First-principles data

the potassium mercury phosphide K4HgP2 (R-3m, #166) was studied in vdW-DF-cx, where its calculated bandgap equals 1.2 eV. Within PBEsol, In5AlP2As4 (P4mm, #99) (-1% uniaxial strain parallel to [110]) is found to have an a-axis lattice constant of 3.898 Å, a c-axis length of 16.69 Å, a crystal density of 6.305 g/cm3, a mean nearest-neighbour distance of 2.680 Å, a shortest bond length from Al to its first coordination sphere of 2.547 Å and a maximum first-shell Al–neighbour separation r_max of 2.773 Å. Within PBEsol, Ti5Cu7 intermetallic (P-3m1, #164) is found to have a net magnetic moment μ of 0.1 Bohr magnetons per atom. Within vdW-DF3-opt2, ZrAs2O6F2 (P-3m1, #164) is found to have a calculated min. direct gap of 3.357 eV. Within r²SCAN, TaCo intermetallic (P4/mmm, #123) is found to have a bulk modulus B of 240 GPa. the sodium tantalum fluoride Na3TaF8 (C2/c, #15) was studied in GLLB-SC, where its calculated min. direct gap equals 8.549 eV. the magnesium cadmium lead oxide MgCdPb2O4 (Pmm2, #25) was studied in LDA (VWN), where its calculated min. direct gap equals 1.670 eV. the barium bismuth oxide Ba2Bi2O7 (C2/m, #12) ((010) biaxial strain, ε = -2.4%) was studied in r²SCAN, where its calculated bandgap equals 1.5 eV.